{"compound": "neutral As atom interacting with a neutral Ta atom in vacuum", "system": "most stable electronic state found, E = 0 for the dissociated atoms", "method": "scalar-relativistic r2SCAN", "remark": "not checked against measurements; lacks spin-orbit coupling, which matters here", "interaction potential at an internuclear distance of 1 Å [eV]": 184.3, "interaction potential at an internuclear distance of 1.1 Å [eV]": 116.6, "interaction potential at an internuclear distance of 1.2 Å [eV]": 74.24, "interaction potential at an internuclear distance of 1.3 Å [eV]": 47.25, "interaction potential at an internuclear distance of 1.4 Å [eV]": 29.61, "interaction potential at an internuclear distance of 1.5 Å [eV]": 18.14}